| Crystal | Symmetry | Case | Functional | Remark | Result |
|---|---|---|---|---|---|
| the reaction CH3CH2OH* → CH3CHOH* + H* on Pt(111) | - | - | harmonic transition-state theory on optB88-vdW//rev-vdW-DF2 | the same calculation in rev-vdW-DF2 missed its lab check on barriers | log₁₀ of the forward rate constant k_f (s⁻¹) at 200 °C 7.3; log₁₀ of the forward rate constant k_f (s⁻¹) at 300 °C 8.3; log₁₀ of the forward rate constant k_f (s⁻¹) at 400 °C 9.0; log10 of the reverse rate coefficient in s⁻¹ per surface site at 300 °C, for unit coverages of the reacting species 5.6; log10 of the reactive sticking coefficient at 300 °C -1.9 |
| a-In–Ga–Zn–O with cation ratio In:Ga:Zn = 3:1:1 | - | Ga atom (bonded to 5 O; 3.67 Å from the defect) at interstitial H (charge -1; as H on metal; nearest metals In at 1.8 Å, In at 2.3 Å, In at 2.7 Å, In at 3.0 Å and Ga at 3.2 Å) | HSE06 on r2SCAN geometries | such values missed their lab check; a learned potential made the glass; usually not the lowest form at this charge | quadrupole interaction constant C_Q of the ⁷¹Ga nucleus 6.7 MHz |
| Ga2O3 glass | - | one N2 molecule, at one cell's bottleneck, in a ring of 6 Ga and 6 O atoms, centred 1.16 Å from the nearest atom of the undisturbed glass, closest contact N to O 2.31 Å | r2SCAN on r2SCAN+rVV10 geometries | not checked against measurements; a learned potential made the glass; bonds of the glass change; for the intact gas, which may also react with the glass; a lower path may be missing | gas permeation barrier, taken as the maximum insertion energy along the easiest path through the glass with respect to the free gas 5.21 eV; diffusion energy barrier ΔE_diff (top of the easiest pathway through the glass, with the lowest-energy site as zero) 3.88 eV |
| one lead atom on an unsupported 1T-SnS2 monolayer with two sulfur vacancies, one on each side, at the closest possible distance | - | - | HSE06+rVV10 on r2SCAN+rVV10 geometries | not checked against measurements; a trap on the path costs more to leave | penetration barrier through the sheet from the landing site 1.50 eV |
| wurtzite GaN | P63mc | Ru on Ga's site, charge 0, spin 1/2, about Cs symmetry, nucleus: Ga with 4 N at 1.94 to 1.95 Å, 3.17 Å from the atom with the most spin, mean of 2 alike | DD-PBE0 on HSE06 geometries | the isotropic part lacks core polarization | isotropic hyperfine parameter a(⁶⁹Ga) -13.0 MHz; axial hyperfine coupling constant b of ⁶⁹Ga (with A∥ = a + 2b) 1.28 MHz |
| hexagonal Ru (ruthenium) | P63/mmc, no. 194 | (0001) cleavage with Al replacing Ru atoms at the fracture plane, aluminum sheet concentration 15.79/nm², equivalent to 1 in each primitive planar cell, neutral supercell, split at an interlayer distance of 2.13 Å | r2SCAN+rVV10 on r2SCAN geometries | not checked against measurements | relaxed work of separation W_sep (both surfaces combined) 5.68 J m-2 |
| sublimation 1/3 Na3(C7H18NSi)3(s) → NaC7H18NSi(g) (C7H18NSi has SMILES CC(C)(C)[N-][Si](C)(C)C) | - | molecular solid, space group P-1, 2 f.u. per primitive cell, ordered approximation to the disordered crystal | r2SCAN-D4//rev-vdW-DF2 | the same calculation in rev-vdW-DF2 missed its lab check on differences between like compounds | static-lattice sublimation energy 159.0 kJ/mol; sublimation enthalpy at 298 K from the static energy with a −2RT correction 154.0 kJ/mol |
| the reaction Co(tmeda)Cl* → CoCl* + tmeda* on Co(0001) | - | tmeda: tetramethylethylenediamine | harmonic transition-state theory on optB88-vdW//rev-vdW-DF2 | the same calculation in rev-vdW-DF2 missed its lab check on barriers; no saddle, and the path may rise further | log10 of the reverse rate coefficient in s⁻¹ per surface site at 300 °C, for unit coverages of the reacting species 8.8 |